| formula | symmetry | case | method | remark | result |
|---|---|---|---|---|---|
| Ga2PSb | P3m1, #156 | P3m1 order with 38% unlike pairs | SevenNet-0 (machine-learned potential) | - | energy relative to the P3m1 order with 25% unlike pairs 0.968 meV/atom |
| FeGeIr2 | Fm-3m, #225 | - | LDA (VWN) | - | magnetic moment 0.91 μB per atom |
| AlMgTe4Tl | I-4, #82 | - | DFT-r2SCAN | - | computed band gap 0.74 eV |
| AlInN3Sc | P3m1, #156 | -1.2% uniaxial strain along [0001] | DFT-r2SCAN | - | electron effective mass 0.29 electron masses |
| BiSb5Te9 | P3m1, #156 | - | DFT (LDA) | doubtful: it includes the strain energy of another functional's geometry | formation energy -0.12 eV per atom |
| Ga2Nb3 | P4/mbm, #127 | - | DFT-HSE06 | - | computed band gap 0.00 eV |
| AsGaNSb | Pmm2, #25 | - | DFT-HSE06 | doubtful: it includes the strain energy of another functional's geometry | formation energy 0.28 eV per atom |
| FeHfRuTi | P4mm, #99 | - | LAK | - | computed band gap 0.00 eV |